DFT results

SrLaI₄, (001)-oriented film, about 9 Å thick, with S for the outermost I by PBE (remark: doubtful) => density of states within about 0.2 eV of the Fermi energy 0.322 states/eV per atom
delta-HfN, (0 0 1) facet, 11.3 Å film by PBEsol => density of states within about 0.2 eV of the Fermi energy 0.314 states/eV per atom
K2WCl6 (Fm-3m), (111) surface, 11.5 Å film by PBE => density of states within about 0.2 eV of the Fermi energy 1.313 states/eV per atom
rutile VO₂ (P4₂/mnm), (0 0 1) facet, 5.4 Å film by LDA => density of states within about 0.2 eV of the Fermi energy 0.662 states/eV per atom
RuTiO₄ (Cmmm) by PBE => density of states within about 0.2 eV of the Fermi energy 0.553 states/eV per atom, spin polarisation of the electronic states near the Fermi level -38.68 %, highest spin moment of any atom 0.769 Bohr magnetons
MnFe₃ (P6̄m2), (112̄0) facet, 7.3 Å film by PBEsol (remark: doubtful) => density of states within about 0.2 eV of the Fermi energy 1.964 states/eV per atom
HfTaTe₄ (P2/m), ultrathin sheet, 1 layer by rev-vdW-DF2 => density of states within about 0.2 eV of the Fermi energy 0.515 states/eV per atom
ordered Sn₀.₅Si₀.₅ (Pmma), (1 0 0) facet, 8.5 Å film, hydrogen-capped by PBE => density of states within about 0.2 eV of the Fermi energy 0.044 states/eV per atom
Au6Ag (C2/m) by PBEsol (remark: doubtful: the k-mesh, or the interpolation on it, may be too coarse) => density of states within about 0.2 eV of the Fermi energy 0.261 states/eV per atom
Ru₄CoNiAl₆ (Cmmm), (0 1 0) facet, 18.5 Å film by r2SCAN => density of states within about 0.2 eV of the Fermi energy 0.475 states/eV per atom, spin polarisation of the electronic states near the Fermi level -20.82 %, highest spin moment of any atom 0.926 Bohr magnetons
RuNiGe₂ (Pmc2₁), (0 1 0) facet, 6.2 Å film by PBEsol => density of states within about 0.2 eV of the Fermi energy 0.598 states/eV per atom
NbWC2 (P4/mmm), (110) surface, 6.6 Å film by optB86b-vdW => density of states within about 0.2 eV of the Fermi energy 0.582 states/eV per atom